Simulation summary

NpLi2KBr6 [No. 146] by r2SCAN+rVV10 => ΔE to next VB (same spin) 0.08 eV, E_VBM − E_VBM(opposite spin) 1.83 eV
NiTi3V2(PO4)6 [R3] by r2SCAN+U => ΔE to next VB (same spin) 0.00 eV, E_VBM − E_VBM(opposite spin) 1.85 eV
TiZnMg30O32 [No. 123] by r2SCAN+U => ΔE to next VB (same spin) 0.00 eV
ULiN2 [No. 141] by DFT (r2SCAN) => ΔE to next VB (same spin) 1.90 eV
CrCsF3 [No. 140] by r2SCAN+U => ΔE to next VB (same spin) 0.07 eV
IrCaCl6 [No. 12] by r2SCAN+rVV10 => ΔE to next VB (same spin) 0.06 eV
CeSrLiCl6 [No. 163] by r2SCAN+U => ΔE to next VB (same spin) 0.00 eV, E_VBM − E_VBM(opposite spin) 2.06 eV
VHg2F8 [No. 12] by r2SCAN+U => ΔE to next VB (same spin) 0.95 eV
CrVO4 [P2/c] by r2SCAN+U => ΔE to next VB (same spin) 0.12 eV
Pd2NiK2O6 [No. 12] by r2SCAN+U => ΔE to next VB (same spin) 0.00 eV
SrNi2(AsO4)2·2H2O [No. 12] by r2SCAN+U => ΔE to next VB (same spin) 0.21 eV
RbLiFeSe2 [I-4m2] by DFT (r2SCAN) => ΔE to next VB (same spin) 0.04 eV
SrGdCoO4 [I4mm] by r2SCAN+U => ΔE to next VB (same spin) 0.00 eV
AmGaO3 [No. 194] by DFT (r2SCAN) => ΔE to next VB (same spin) 0.00 eV
RuRhNiO6 [No. 163] by r2SCAN+U => ΔE to next VB (same spin) 0.01 eV
NpTl5S5 [No. 2] by r2SCAN+rVV10 => ΔE to next VB (same spin) 0.05 eV
Co2Li6O7 [No. 2] by r2SCAN+U => ΔE to next VB (same spin) 0.00 eV
BaCoCm2O5 [No. 71] by r2SCAN+U => ΔE to next VB (same spin) 0.08 eV
GdRbSiSe4 [No. 4] by r2SCAN+rVV10 => ΔE to next VB (same spin) 0.01 eV
C2H6CoO6 [P21/c] by r2SCAN+U+rVV10 => ΔE to next VB (same spin) 0.10 eV
RhMnLa2O6 [No. 12] by r2SCAN+U => ΔE to next VB (same spin) 0.23 eV
GdOHS [No. 11] by DFT (r2SCAN) => ΔE to next VB (same spin) 0.00 eV
Na2ZnU2(C2O4)6·4H2O [No. 2] by r2SCAN+U => ΔE to next VB (same spin) 0.15 eV
PuRb2I4Cl2 [No. 2] by r2SCAN+rVV10 => ΔE to next VB (same spin) 0.05 eV